DFT results

triclinic RbBr<sub>6</sub>Cl (#1) by r²SCAN+rVV10 → conduction-band density-of-states effective mass 15 m_0, conduction band effective density of states N<sub>c</sub> at 300 K 1.5e+21 cm^-3, energy separation to the next conduction band 0.30 eV, hole mass 4.3 m_0, density-of-states mass m<sub>d</sub>* for holes 6.7 m_0, effective density of states for holes at T = 300 K 4.4e+20 cm^-3
monoclinic ZnSc<sub>2</sub>(SeO<sub>3</sub>)<sub>4</sub> (#7) by HSE → calculated smallest direct gap 5.69 eV, calculated E<sub>g</sub>^SOC 5.65 eV
monoclinic calcium lanthanum iron oxide (CaLaFe<sub>2</sub>O<sub>6</sub>) (#11) by r²SCAN+U → mean atoms-in-molecules (AIM) basin volume for Ca 11.8 Å³, mean atoms-in-molecules (AIM) basin volume for La 16.8 Å³, mean atoms-in-molecules (AIM) basin volume for Fe 7.0 Å³, mean atoms-in-molecules (AIM) basin volume for O 12.1 Å³
tetragonal Ti<sub>2</sub>MnCoRh<sub>2</sub>Ga<sub>2</sub> (#115) by r²SCAN → unscreened intraband plasma energy 2.58 eV, energy of the lowest plasmon mode 15.48 eV, absorptance averaged over the solar spectrum in the opaque limit 49 %, daylight transmittance of a 10 nm film 20 %, spectral width of the hyperbolic regime 0.00 eV, average interband ε₂ between 800 and 2500 nm 28
K4(O2)F6 (P-1) by r²SCAN → O–O nearest-neighbor distance 1.14 Å, shortest O–F bond length 1.98 Å, shortest K–F bond length 2.57 Å
Sc4ZrPd (P4/mmm) by r²SCAN → ε′(633 nm) -4.4, imaginary part of the dielectric function at 633 nm 14
rhombohedral intermetallic LaCu<sub>2</sub>Ag (#166) by r²SCAN → principal EFG component V<sub>zz</sub> at the La site -4.07 ×10²¹ V/m², η of the EFG at La 0.00, La quadrupolar coupling magnitude 20.3 MHz, highest ν<sub>NQR</sub>(La) 4.35 MHz, principal EFG component V<sub>zz</sub> at the Cu site 7.02 ×10²¹ V/m², η of the EFG at Cu 0.00
tetragonal intermetallic Sc<sub>2</sub>FePt (#123) by r²SCAN → Sc 3d PDOS at E<sub>F</sub> (states/eV/Sc atom) 0.56, Fe 3d PDOS at E<sub>F</sub> (states/eV/Fe atom) 1.76, Pt 5d PDOS at E<sub>F</sub> (states/eV/Pt atom) 0.18
tetragonal Fr<sub>2</sub>TaOCl<sub>5</sub> (#107) by r²SCAN+rVV10 → occupation n_5d per Ta atom 2.7, normalized first moment of the occupied Ta 5d projected density of states about the VBM -2.82 eV, occupation n_2p per O atom 4.7, normalized first moment of the occupied O 2p projected density of states about the VBM -1.99 eV, occupation n_3p per Cl atom 5.5, normalized first moment of the occupied Cl 3p projected density of states about the VBM -1.48 eV
C13H14FNO2S2Si (P-1) by r²SCAN+rVV10 → occupation n_2p per F atom 5.2, normalized first moment of the occupied F 2p projected density of states about the VBM -5.34 eV
tetragonal intermetallic Zr<sub>3</sub>Zn<sub>2</sub>In (#123) by r²SCAN → mean atoms-in-molecules (AIM) basin volume for Zr 17.4 Å³, mean atoms-in-molecules (AIM) basin volume for Zn 20.0 Å³, mean atoms-in-molecules (AIM) basin volume for In 25.2 Å³
Mg14ZnMnO16 (P4/mmm) by r²SCAN+U → hole effective mass along the c axis 1.1 m_0
nitronium nitrate (N2O5) (P63/mmc) by r²SCAN → r2SCAN band gap without spin-orbit coupling 1.63 eV
orthorhombic intermetallic HfNiRhCu (#47) by r²SCAN → Cu quadrupolar coupling magnitude 15.6 MHz, highest ν<sub>NQR</sub>(Cu) 8.76 MHz
orthorhombic cesium plutonium niobium oxide (CsPuNbO<sub>6</sub>) (#74) by r²SCAN+U → E<sub>hull</sub> 82 meV per atom, mass density 6.09 g/cm^3
BaLa2H8 (Immm) by r²SCAN → r2SCAN band gap without spin-orbit coupling 1.91 eV
orthorhombic barium indium germanide (BaIn<sub>2</sub>Ge<sub>2</sub>) (#62) by r²SCAN → principal EFG component V<sub>zz</sub> at the Ba site -2.71 ×10²¹ V/m², η of the EFG at Ba 0.97, Ba quadrupolar coupling magnitude 15.5 MHz, highest ν<sub>NQR</sub>(Ba) 8.88 MHz
monoclinic sodium tin oxide (Na<sub>2</sub>SnO<sub>3</sub>) (#15) by r²SCAN → effective mass of holes at 19° to the a-axis 13 m_0, hole effective mass along [010] 13 m_0, hole effective mass at 19° from the normal to the ab plane 17 m_0
monoclinic NaOsH<sub>2</sub>Br<sub>8</sub> (#12) by r²SCAN+rVV10 → electron effective mass along the b axis 1.3 m_0, effective electron mass in the a direction 3.5 m_0
monoclinic TlMoOI<sub>4</sub> (#5) by r²SCAN+U+rVV10 shifted to the HSE06 gap → calculated absorption onset relative to the band gap 0.09 eV, absorption threshold for vertical transitions at α = 10 μm⁻¹ 1.97 eV, α<sub>direct</sub> at λ = 589 nm 11 per μm, maximum theoretical PV efficiency for a 0.5-micrometer-thick absorber (direct absorption only) 30.2 %
monoclinic potassium gold chloride (K<sub>3</sub>Au<sub>3</sub>Cl<sub>8</sub>) (#15) by r²SCAN+rVV10 → E<sub>f</sub> -1.26 eV per atom
orthorhombic strontium nickel phosphide (Sr<sub>2</sub>Ni<sub>8</sub>P) (#38) by r²SCAN → ħω_p 2.63 eV, v<sub>F</sub>,rms 2.52 ×10⁵ m/s, ρ<sub>0λ</sub> product 20.2 ×10⁻¹⁶ Ω m², ħω_p,min 1.90 eV, largest intraband plasma frequency 3.27 eV, ρλ product along the best axis 13.9 ×10⁻¹⁶ Ω m²
tetragonal intermetallic Pd<sub>4</sub>Pt<sub>4</sub>Al (#139) by r²SCAN → spectral width of the hyperbolic regime 0.00 eV, average interband ε₂ between 800 and 2500 nm 48
Mg8Pd2In (C2/m) by r²SCAN → imaginary part of the interband dielectric function at 3 eV 3.7, imaginary part of the interband dielectric function at 5 eV 2.1